Calculated properties

| Formula | Space group | System | Theory | Remark | Result |
|---|---|---|---|---|---|
| Hg₂Rb₃Cl₂F₅ | I4/mmm, tetragonal | - | r²SCAN | - | main component V_zz of the EFG tensor at Hg -11.7 ×10²¹ V/m²; EFG asymmetry parameter η at the Hg site 0.00; Hg NQCC (absolute value) 109 MHz; maximum mercury nuclear quadrupole resonance (NQR) frequency 54.6 MHz |
| CaZrFe4Si4 | P4/mmm | - | r²SCAN + SOC | - | local orbital moment on Zr for spin quantisation along the c axis 0.008 Bohr magnetons; local orbital moment on Fe for spin quantisation along the c axis 0.064 Bohr magnetons; orbital magnetic moment of zirconium with spins along the a axis 0.011 Bohr magnetons; orbital magnetic moment of iron with spins along the a axis 0.059 Bohr magnetons |
| ordered FeSe₀.₅S₀.₅ | P4mm, tetragonal | - | HSE06 | - | calculated lowest direct bandgap 2.08 eV |
| Au₂PdY₃ | P4/mmm, tetragonal | - | r²SCAN | - | main component V_zz of the EFG tensor at Au -0.78 ×10²¹ V/m²; EFG asymmetry parameter η at the Au site 0.00 |
| Pt₄Rh₄Ru | I4/mmm, tetragonal | - | r²SCAN | - | main component V_zz of the EFG tensor at Pt 0.37 ×10²¹ V/m²; EFG asymmetry parameter η at the Pt site 0.68 |
| AuAs3Te4 | I4/mmm | 197Au Mössbauer spectrum | r²SCAN+rVV10 | - | quadrupolar splitting for Au 0.09 mm/s; main component V_zz of the EFG tensor at Au 0.86 ×10²¹ V/m²; EFG asymmetry parameter η at the Au site 0.00 |
| zinc-blende GeSi | F-43m | Er on Si's site, in the growth that favours it most | r²SCAN with HSE06 band edges | - | formation energy E_f of the defect with charge +1 for a Fermi level at the top of the valence band 3.48 eV |
| monoclinic zirconium oxide | - | - | r²SCAN | - | polaron mass for electrons 4.5 m_0 |
| Ca₅P₃ | I4/mcm, tetragonal | - | r²SCAN+rVV10 shifted to the HSE06 gap | - | ordinary refractive index at 589 nm 3.35; refractive index n_c at 589 nm 3.45 |
| AuAgSb₄ | P2₁/c, monoclinic | Mössbauer hyperfine parameters of 197Au | r²SCAN+rVV10 | - | quadrupolar splitting for Au -0.20 mm/s; main component V_zz of the EFG tensor at Au -1.77 ×10²¹ V/m²; EFG asymmetry parameter η at the Au site 0.56 |
| AgMg₂N | Cmcm, orthorhombic | - | r²SCAN | - | light transmittance τ_v of a 10 nm layer 45 % |
| VYO₃ | P2₁/c, monoclinic | - | r²SCAN+U | - | C11 333 GPa; C12 116 GPa; C13 137 GPa; C22 297 GPa; C23 163 GPa; C33 339 GPa |
| SnZnSbAs | Cc, monoclinic | Zn vacancy (VZn) | HSE06 | further charges may be stable | (0/2-) CTL above the VBM 0.14 eV; (0/2-) CTL below the CBM 0.37 eV |
| HgCu₂SiSe₃S | Cm, monoclinic | - | r²SCAN | - | u_rms(Cu) along a at 298 K 0.136 Å; RMS atomic displacement (Cu, b axis, 298 K) 0.131 Å; rms displacement of Cu along c at 298 K 0.137 Å; u_rms(Hg) along a at 298 K 0.156 Å; RMS atomic displacement (Hg, b axis, 298 K) 0.135 Å; rms displacement of Hg along c at 298 K 0.150 Å |
| InAuTi | F4̄3m, cubic | - | GW (G0W0 from r²SCAN) | - | calculated band gap 0.49 eV |
| Al₈W₂V | C2/m, monoclinic | - | r²SCAN | - | universal anisotropy 0.50 |
| Mg₅BaSi₃ | Cmcm, orthorhombic | electron transport | r²SCAN + SOC | The undoped crystal's own electrons and holes change the coefficient by 10 μV/K or more up to 10¹⁹ per cm³ at 300 K, up to 10²⁰ at 600 K and up to 10²⁰ at 900 K, and the second set's often at heavier doping and lower temperature too. Those values, of which some even have their sign reversed, hang on the overlap, and on giving electrons and holes the same relaxation time. r2SCAN can close a real gap. HSE06 gives these bands a gap of 0.07 eV | max. power factor/τ (Seebeck magnitude ≥ 100 μV/K, T = 600 K) 26 ×10¹⁰ W/(m K² s) |
| PtCu | P-6m2 | - | r²SCAN | - | main component V_zz of the EFG tensor at Pt 0.78 ×10²¹ V/m²; EFG asymmetry parameter η at the Pt site 0.00 |
| ordered GeTe₀.₅Se₀.₅ | Pmc2₁, orthorhombic | electron transport | r²SCAN + SOC | The undoped crystal's own electrons and holes change the coefficient by 10 μV/K or more up to 10¹⁹ per cm³ at 600 K and up to 10²⁰ at 900 K, and the second set's often at heavier doping and lower temperature too. Those values, of which some even have their sign reversed, hang on the gap, and on giving electrons and holes the same relaxation time. r2SCAN usually makes a gap too narrow. HSE06 gives these bands a gap of 0.36 eV | Seebeck coefficient S at T = 900 K and doping concentration 1e+19 cm⁻³ -16 uV/K |
| SnBi₄Te₇ | P3̄m1, trigonal | - | r²SCAN + SOC | The undoped crystal's own electrons and holes change the coefficient by 10 μV/K or more up to 10¹⁹ per cm³ at 300 K, up to 10²⁰ at 600 K and up to 10²⁰ at 900 K, and the second set's often at heavier doping and lower temperature too. Those values, of which some even have their sign reversed, hang on the gap, and on giving electrons and holes the same relaxation time. r2SCAN usually makes a gap too narrow. HSE06 gives these bands a gap of 0.06 eV | thermopower S (undoped, T = 600 K) 12 uV/K; thermopower S (undoped, T = 900 K) -24 uV/K |
| Zr2PtAl | Amm2 | - | r²SCAN | - | main component V_zz of the EFG tensor at Pt 32.5 ×10²¹ V/m²; EFG asymmetry parameter η at the Pt site 0.09 |
| Al₅Ni₄Co | P4/mmm, tetragonal | - | r²SCAN | - | T_C 143 K; spin-wave bandwidth 280 meV |
| Ga₄AuCu₃Y₂ | P4̄m2, tetragonal | - | r²SCAN | - | main component V_zz of the EFG tensor at Au -7.23 ×10²¹ V/m²; EFG asymmetry parameter η at the Au site 0.00; Au NQCC (absolute value) 95.6 MHz; maximum gold nuclear quadrupole resonance (NQR) frequency 47.8 MHz |
| melt-quenched amorphous Co₀.₈₉B₀.₁₁ | - | - | r²SCAN | a learned potential made the glass | tensile modulus 146.195 GPa |
| OsURbO₆ | Imma, orthorhombic | - | r²SCAN shifted to the HSE06 gap | - | coefficient of direct absorption for 589 nm light 10 per μm |
| AuCs₅I₄ | I4/m, tetragonal | Mössbauer hyperfine parameters of 197Au | r²SCAN+rVV10 | - | quadrupolar splitting for Au -0.05 mm/s; main component V_zz of the EFG tensor at Au -0.47 ×10²¹ V/m²; EFG asymmetry parameter η at the Au site 0.00 |
| Ga₃IrCo₂Hf₃ | P6̄2m, hexagonal | - | r²SCAN | - | main component V_zz of the EFG tensor at Ir 40.8 ×10²¹ V/m²; EFG asymmetry parameter η at the Ir site 0.00; Ir NQCC (absolute value) 805 MHz; maximum iridium nuclear quadrupole resonance (NQR) frequency 402 MHz |
| AuAg₄Pd | C2/m, monoclinic | - | r²SCAN | - | main component V_zz of the EFG tensor at Au -8.44 ×10²¹ V/m²; EFG asymmetry parameter η at the Au site 0.19 |
| ordered Hf₀.₂₅Zr₀.₇₅O₂ | I4̄2m, tetragonal | substitutional Cr impurity at the Hf site (CrHf), growth conditions most conducive to defect formation | r²SCAN with HSE06 band edges | - | formation energy E_f of the defect with charge +2 for a Fermi level at the top of the valence band -2.96 eV; formation energy E_f of the defect with charge +1 for a Fermi level at the top of the valence band -1.03 eV; formation energy E_f of the defect with charge 0 for a Fermi level at the top of the valence band 1.03 eV; formation energy E_f of the defect with charge -1 for a Fermi level at the top of the valence band 3.67 eV; formation energy E_f of the defect with charge -2 for a Fermi level at the top of the valence band 8.39 eV; formation energy E_f of the defect with charge -4 for a Fermi level at the top of the valence band 19.45 eV |
| HgTl₂CsCl₅ | I4/mcm, tetragonal | - | r²SCAN+rVV10 | - | EFG asymmetry parameter η at the Tl site 0.48 |
| Cu₃IrY₃ | C2/m, monoclinic | Mössbauer hyperfine parameters of 193Ir | r²SCAN | - | quadrupolar splitting for Ir -3.15 mm/s; main component V_zz of the EFG tensor at Ir -19.4 ×10²¹ V/m²; EFG asymmetry parameter η at the Ir site 0.58 |
| GaPt₄Fe₃ | Pmmm, orthorhombic | - | r²SCAN + SOC | - | Ga orbital magnetic moment (spin quantization axis along b) -0.003 Bohr magnetons; orbital magnetic moment of gallium with spins along the a axis -0.001 Bohr magnetons |